Au2Hg2Sc2TeS5 (space group No. 1)
functional: PBEsol
remark: doubtful: two programs disagree under PBEsol
effective mass of electrons: 0.81 m_e

GeSi5 (space group No. 44), -1.5% uniaxial strain along [010]
functional: r²SCAN
E(ε) − E(0): 2.524 meV atom⁻¹
uniaxial tensile stress (negative in compression): -2.613 GPa

AcAg2BS4 (space group No. 23)
functional: HSE06
remark: doubtful
calculated bandgap energy: 1.54 eV

Pb3MgSe2Te2 (space group No. 160)
functional: HSE06
volume per atom: 29.7 A^3/atom

LiInSeS (space group I212121)
functional: r²SCAN
volume per atom: 24.5 A^3/atom

BaCdOSe (space group P63mc)
functional: PBEsol
harmonic mean of the directional hole effective masses: 0.405 m_e
modulus of rigidity (Hill average): 20.65 GPa
VRH-averaged elastic modulus E: 54.59 GPa
elastic stiffness constant C11: 88.90 GPa
elastic stiffness constant C12: 48.62 GPa

MoNi3 (space group No. 194)
functional: PBEsol
compression modulus: 255 GPa

In2SeS (space group No. 160)
functional: SCAN+rVV10
formation enthalpy: -0.55 eV per atom

SnSiS2Se2 (space group No. 5)
functional: PBEsol
transverse wave speed c_T in a polycrystalline solid: 1.699 km s⁻¹
elastic Debye temperature θ_D: 188.4 K

Ba2CuIrGe6 (space group Amm2)
functional: r²SCAN
min. optical phonon freq. at Γ (imag. as negative): 74.67 1/cm

TlCdRhF6 (space group No. 149)
functional: PET-MAD-S 1.6 (machine-learned potential)
compression modulus: 35 GPa

Au3TeSe3Br (space group No. 160)
functional: r²SCAN
volume per atom: 28.4 A^3/atom